Computed values

Calculations on Ge:Ga (Fd-3m, [Ga] = 6.8×10²⁰ cm⁻³, 1.56% of Ge sites) (neutral dopants on a regular lattice, r2SCAN cell of the dopant-free crystal, SOC off, L valley used for the CBM) with TASK on r2SCAN geometries (remark: not checked against measurements) yield a band velocity at the Fermi surface normalized to the undoped band's (corrected for the dopant array's band folding) of 1, a fraction of spectral weight remaining in the unfolded band at the Fermi surface (FS) of 96 %, a contribution of gallium orbitals to the band on the Fermi surface (FS) of 2.8 % and a projected weight of the undoped band on the atom to be replaced, at the Fermi surface of 1.6 %.
With r2SCAN ΔSCF, we obtain for the In_Si-As_Si complex in elemental silicon (charge 0, atom: In with 3 Si at 2.51 Å and 1 As at 2.62 Å, part of the defect) (remark: such values missed their lab check, which had only other elements; one k-point can split like atoms by about 0.3 eV) an In 3d XPS chemical shift vs. In on the Si site (q = -1) of 0.65 eV, an initial-state component of the In 3d XPS chemical shift, referenced to indium substituting for silicon in the -1 charge state of 0.58 eV and a final-state contribution to the In 3d core-level shift relative to In on the Si site in charge state -1 of 0.07 eV.
Calculations on HF2⁻ attack on a Sc(OH)2(H2O)-OSc(OH)2(H2O) cluster representing Sc2O3 with Sc–O bond rupture in aqueous medium (3 extra explicit H2O, [etchant] = 1 M, incoming ligand coordinates to the metal first) with r2SCAN-D4/SMD//B3LYP-D4 (remark: this method missed its lab check; includes the metal's uptake of water; the metal may hold too few waters; forms with a further bridge, which can be much lower, were left out) yield a relative Gibbs energy of IM3 (bond unbroken, new non-aqua ligand on the metal center, separated reactants = 0, 25 °C) of -111.0 kJ mol⁻¹, a relative Gibbs energy of TS4 (Sc-O bond breaking, 25 °C, separated reactants set to zero) of -91.9 kJ mol⁻¹ and a relative Gibbs energy of the post-reaction complex (25 °C, separated reactants as zero) of -97.1 kJ mol⁻¹.
Calculations on the gas-phase reaction Zr(MeCp)(OiPr)3 → Zr(MeCp)(OH)(OiPr)2 + propene with PBE0-D3(BJ) (remark: not checked against measurements) yield a ΔH_298K for the reaction of 81.8 kJ mol⁻¹ and a reaction entropy at a temperature of 298 K and a pressure of 1 bar of 186 J/(mol K).
With r2SCAN+rVV10//rev-vdW-DF2, we obtain for the reaction cyclo[C(CH2CH3)CH2CH2CH2CH]* → cyclo[C(CH2CH3)CH2CH2CHCH]* + H* on Si-terminated CoSi2(111) (remark: not checked against measurements) a surface reaction energy ΔE, each adsorbate in its own cell of -0.28 eV.
Calculations on an O atom (of a hydroxyl; neighbours Ga at 1.94 Å (which has 5 O), In at 2.18 Å (6 O), In at 2.54 Å (6 O); H at 1.022 Å; 1.02 Å from the defect) at interstitial H (charge +1; as a hydroxyl; nearest metals Ga at 2.4 Å, Ga at 2.5 Å, In at 2.5 Å, In at 2.6 Å and Ga at 3.1 Å) in a-InGaO (In:Ga = 1:1) with r2SCAN with half a core hole (remark: such values missed their lab check; a learned potential made the glass) yield a ΔE_onset (O K-edge XAS, relative to the same atom without the defect) of 1.98 eV and an O K-edge absorption centroid shift relative to the same atom without the defect of 1.65 eV.
Calculations on a vacancy of Al next to interstitial H in wurtzite AlN (space group P63mc) (charge -2, atom: N with 1 H at 1.04 Å and 3 Al at 1.88 to 1.90 Å, 1.0 Å from the defect) with PBEsol ΔSCF on r2SCAN geometries (remark: such values missed their lab check) yield a N 1s binding energy shift with respect to the pristine bulk of -0.19 eV.
With r2SCAN meta-GGA, we obtain for an In atom (bonded to 6 O; 3.63 Å from the defect) at interstitial H (charge -1; as H on metal; nearest metals Ga at 1.7 Å, In at 1.9 Å, Zn at 2.2 Å, Ga at 3.0 Å and In at 3.4 Å) in amorphous In-Ga-Zn oxide (In:Ga:Zn = 3:1:2) (remark: not checked against measurements; a learned potential made the glass; the structure isn't a minimum in HSE06; usually not the lowest form at this charge; without the cell's charged background, about 0.2 eV higher per unit of positive charge; with the core hole its sign may differ) an In 1s binding energy shift in the initial-state approximation, relative to the In mean in the pristine film of 0.04 eV and an initial-state In 1s core-level shift (CLS) from the same atom's binding energy in the pristine structure of -0.01 eV.
With PBE0-D3(BJ)//ωB97X-D3(BJ), we obtain for gaseous MoCpH (name: (cyclopentadienyl)hydridomolybdenum) (remark: not checked against measurements) a VDE (anion) of 1.10 eV.
With transition-state theory on ωB97M(2)//PBE0-D3(BJ), we obtain for the gas-phase reaction SnMe3(vinyl) → SnHMe3 + C2H2 (remark: not checked against measurements) a log10 of the first-order rate coefficient at the high-pressure limit, in s⁻¹, at 200 °C of -24.0, a log10 of the first-order rate coefficient at the high-pressure limit, in s⁻¹, at 300 °C of -17.4 and a log10 of the first-order rate coefficient at the high-pressure limit, in s⁻¹, at 400 °C of -12.8.
With r2SCAN+rVV10, we obtain for the reaction O-H* + In(acac)3 → O-In(acac)2* + Hacac (first ligand exchange) on amorphous InGaZnO4 surface with an OH density of 6.9 nm⁻² (in-plane supercell area 1.16 nm²) (remark: one patch of a glass that a learned potential made) a r(In-O), bond formed, in the product geometry of 2.09 angstrom.
With ωB97M-V/C-PCM//B3LYP-D4, we obtain for the aqueous oxidation of the Si-H bond of Si-H at a corner of a ten-atom cage cut from silicon and capped with H, as on a (111) face (a cluster model of silicon) by peracetic acid (3 further explicit waters, etchant at 1 mol/L, one-step oxidation) (remark: this method missed its lab check; probably too high, as this functional overestimates saddles with a long O-O bond) a relative Gibbs free energy of the TS (separated reactants = 0, 25 °C, forms Si-O and H-O, breaks Si-H and O-O, transfers 4 H) of 146.4 kJ mol⁻¹.
With HISS, we obtain for the point defect As_Si in alpha-quartz silicon(IV) oxide (space group P3_221) (spin-polarized, total moment 0 μB at charge state +1 and 1 μB at charge state 0) (remark: one charge is never the lowest (negative U); other motions may carry the capture; such barriers missed their lab check, and real ones can be far lower) a nonradiative electron capture barrier in the Marcus approximation, charge state +1 before capture of 0.04 eV.
With HSE06 hybrid DFT, we obtain for V_O–H complex near the a-SiO2/a-InGaZnO4 interface, model 2 (distance from interface 1 into the amorphous SiO2: 0.4 Å) (remark: one site in one model; includes a wider rearrangement of the stack; the passivant doesn't stay bonded at the defect; an unsure charge correction; its depth differs with its charge; not checked against measurements) an E_reaction (passivation, H2 reservoir) at EF = E_midgap of amorphous InGaZnO4, negative for exothermic of -2.58 eV.
Calculations on atomic nitrogen adsorbed as a layer on Ru(10-11) (slab cell with a surface area of 0.93 nm²) with r2SCAN+rVV10//rev-vdW-DF2 yield an adlayer formation energy per adsorbate at 1.1/nm², with gas-phase N2 as the reference state of -1.31 eV, an adlayer formation energy per adsorbate at 4.3/nm², with gas-phase N2 as the reference state of -1.16 eV, an adlayer formation energy per adsorbate at 7.6/nm², with gas-phase N2 as the reference state of -0.93 eV, an adlayer formation energy per adsorbate at 8.6/nm², with gas-phase N2 as the reference state of -0.87 eV, an adlayer formation energy per adsorbate at 9.7/nm², with gas-phase N2 as the reference state of -0.71 eV and an adlayer formation energy per adsorbate at 11.9/nm², with gas-phase N2 as the reference state of -0.38 eV.
Calculations on the gas-phase ion-pair formation e⁻ + GeH2(tBu) → GeH(tBu)⁺ + H⁻ + e⁻ with PBE0-D3(BJ)//ωB97X-D3(BJ) (remark: not checked against measurements) yield a 0 K thermochemical threshold energy of 9.46 eV.
With LAK on r2SCAN geometries, we obtain for an O atom (bonded to 3 In and 1 Ga at 1.91 to 2.29 Å) in a-InGaO (In:Ga = 3:1) (quenched sample no. 2, free of defects) (remark: such values missed their lab check; a learned potential made the glass) an electric quadrupole coupling constant C_Q of the O-17 nucleus of -2.33 MHz.
Calculations on D022 niobium trialuminide with rev-vdW-DF2 (remark: not checked against measurements) yield a free energy of formation at 200 °C from harmonic phonons of -0.380 eV/atom, a free energy of formation at 300 °C from harmonic phonons of -0.372 eV/atom and a free energy of formation at 400 °C from harmonic phonons of -0.365 eV/atom.
Calculations on the gas-phase dissociative ionization e⁻ + BCl(NMe2)2 → BCl(NMe2) + NMe2⁺ + 2 e⁻ with r2SCAN-D4//ωB97X-D3(BJ) (remark: not checked against measurements; a ground state's spin is unsure; the ion is taken intact, though it has a lower isomer) yield a 0 K thermochemical threshold energy of 12.96 eV.
With r2SCAN meta-GGA, we obtain for the 108 O atoms in glassy Ga2O3 (quenched sample no. 3, free of defects) (remark: not checked against measurements; a learned potential made the glass) a standard deviation of the initial-state O 1s core-level shift across atoms of 0.35 eV, a lowest O 1s core-electron binding energy (CEBE) shift from the site average in the initial-state picture of -0.97 eV and a maximum initial-state O 1s binding-energy shift relative to the mean over these atoms of 0.91 eV.
With rev-vdW-DF2, we obtain for an ordered monolayer of the phosphonic acid C12H24F3O3P (R-PO(OH)2 → RPO3H* + H*, R = 12,12,12-trifluorododecyl, H* on a surface anion) on bare α-Al2O3(0001) (3.83 molecules per nm², 3 per cell) (remark: this kind of calculation missed its lab check; such tilts were far too large; includes a rearrangement of the surface) an average tilt of the tails away from the perpendicular to the surface of 45.3 °.
With harmonic transition-state theory on r2SCAN+rVV10//rev-vdW-DF2, we obtain for dissociation of adsorbed SiCl2 into adsorbed SiCl and an adsorbed Cl atom on Si-terminated MnP-type RhSi(011) (axes b < a < c) (remark: the same calculation in rev-vdW-DF2 missed its lab check on barriers) a log10 of the forward rate coefficient in s⁻¹ at 200 °C of 9.5, a log10 of the forward rate coefficient in s⁻¹ at 300 °C of 10.1, a log10 of the forward rate coefficient in s⁻¹ at 400 °C of 10.5, a common logarithm of the rate constant of the back reaction in s⁻¹ per site, at 300 °C and unit coverages of 9.6 and a log10 of the reaction probability per gas-surface collision at 300 °C of 0.0.
Calculations on the reaction O-[C3H9Si]* + HfI4 → O-HfI3* + [C3H9Si]I at a full inhibitor layer of (dimethylamino)trimethylsilane (bound by SiMe3(NMe2) + H* → SiC3H9* + C2H7N; 2.5 per nm²), less one molecule per cell, on amorphous HfO2 surface with an OH density of 6.7 nm⁻² (surface cell area 1.19 nm², p = 10 Pa) with transition-state theory on optB88-vdW//r2SCAN+rVV10 (remark: not checked against measurements; one patch of a glass that a learned potential made; with estimated vibrations) yield a lg(k/s⁻¹) for the reaction starting from the adsorbed state, 250 °C of 0.4.
With r2SCAN+rVV10, we obtain for HfCl4 adsorbed on a full inhibitor layer of ethanol (bound by EtOH + OH* → C2H5O* + H2O; 4.7 per nm²), less one molecule per cell, on amorphous Ta2O5 surface with an OH density of 4.7 nm⁻² (in-plane cell area 1.27 nm²) (remark: one patch of a glass that a learned potential made; the slab has a lower form) a shortest Hf–O distance between the molecule and an inhibitor (Hf in the molecule, O in the inhibitor) of 2.31 angstrom, a d_min(Hf_molecule–O_surface) of 2.47 angstrom, a Δz of the precursor's Hf from the undisturbed layer's top heavy atom, positive above it of -0.3 angstrom and an adsorbate net charge from Bader analysis of -0.08 e.